HfTa3Se5O3 [Pmm2, no. 25] by LDA => density of states within about 0.4 eV of the Fermi level 0.292 states/eV per atom
D022 TaPd3 [I4/mmm, no. 139], (100)-oriented surface, film 7.9 angstroms in thickness by r2SCAN+rVV10 => work function 4.79 eV
Zr3CN2 [Immm, no. 71], (001)-oriented surface, film 9.8 angstroms in thickness by PBE => work function 2.56 eV
TeSe2 [C2, no. 5] by PBEsol+D3(BJ) (remark: doubtful: it relaxed to a cell whose proportions differ from the given one's by over 8%) => volume 24.4 Å³ per atom
ordered Sc0.625Al0.375N [C2/m, no. 12], neutral scandium vacancy defect (site 2 of 3), periodic cell with 32 atoms by r²SCAN (remark: doubtful: the moment doesn't fit the electron count, so bands are partly filled on this k-mesh) => net spin moment of the cell 1.187 μB, largest spin moment on one atom 0.296 μB
SnGeSi4 [P-1] by r²SCAN => energy of formation 0.06 eV per atom
Ir2SbAsS2 [P21], (001) surface, 5.9 Å film by PBE => ionization potential 4.87 eV
Pb6CdHgSe2Te6 [Imm2] by PBEsol => density 8.128 g/cm³, mean distance to the nearest neighbour 2.905 Å, lattice constant a 9.039 Å, lattice constant b 12.17 Å, lattice constant c 9.214 Å, mean distance from Hg to its 4 nearest neighbours 2.898 Å
tetragonal zirconium oxysulfide, (101)-oriented surface, film 9.3 angstroms in thickness by PBEsol => surface energy 1.50 J/m²
LaSn2 [Cmmm, no. 65], (100)-oriented surface, film 6.8 angstroms in thickness by PBEsol => work function 3.73 eV
Al2Cu [C2/m, no. 12] by PBEsol => density of states within about 0.2 eV of the Fermi level 0.285 states/eV per atom
NiCuAl [I4mm, no. 107] by PBEsol => density of states within about 0.2 eV of the Fermi level 0.447 states/eV per atom, elastic constant C11 179.6 GPa, elastic constant C12 180.6 GPa, elastic constant C13 153.9 GPa, elastic constant C33 215.2 GPa, elastic constant C44 121.0 GPa
Pd2PbGe [Pmn21, no. 31] by LDA => density of states within about 0.4 eV of the Fermi level 0.317 states/eV per atom
ordered In1.5Ga0.5S3 [R3, no. 146], neutral interstitial indium, periodic cell with 30 atoms by r²SCAN (remark: doubtful) => net spin moment of the cell 0.364 μB, largest spin moment on one atom 0.044 μB
RuPd2NiGe2 [P-4m2, no. 115] by PBE => volume 14.8 Å³ per atom
Cd3Se2Te [P-3m1, no. 164], bismuth dopant on a tellurium site, substituted fraction x = 1/4 by r²SCAN => substitution energy 1.23 eV